Simulation summary

hexagonal Mo1 S4 Sn1 [P-6m2, No. 187]
functional: rev-vdW-DF2
lowest optical phonon at the zone centre (negative if imaginary): 31.20 cm⁻¹

tetragonal I1 Na1 Si1 Sr2 [P4mm, No. 99], -1% uniaxial strain parallel to [001]
functional: r2SCAN
lowest optical phonon at the zone centre (negative if imaginary): 44.17 cm⁻¹

AgCl [P63mc]
functional: PBEsol
lowest optical phonon at the zone centre (negative if imaginary): 15.36 cm⁻¹

cubic C4 Hf3 Mo1 [Pm-3m, No. 221]
functional: PBEsol
lowest optical phonon at the zone centre (negative if imaginary): 154.7 cm⁻¹

orthorhombic Pb4 S1 Se1 Te2 [Pmm2, No. 25]
functional: PET-MAD-S 1.6 (machine-learned potential)
lowest optical phonon at the zone centre (negative if imaginary): -84.93 cm⁻¹

rhombohedral Lu1 O3 Sc1 [R-3c, No. 167]
functional: MACE-MPA-0 (machine-learned potential)
lowest optical phonon at the zone centre (negative if imaginary): -238.2 cm⁻¹

cubic Ir1 Sn2 [Fm-3m, No. 225], at 3 gigapascals
functional: PET-OMat-S (machine-learned potential)
lowest optical phonon at the zone centre (negative if imaginary): 144.1 cm⁻¹

trigonal Cd2 Sb2 Sr1 [P-3m1, No. 164]
functional: SevenNet-l3i5 (machine-learned potential)
lowest optical phonon at the zone centre (negative if imaginary): 38.10 cm⁻¹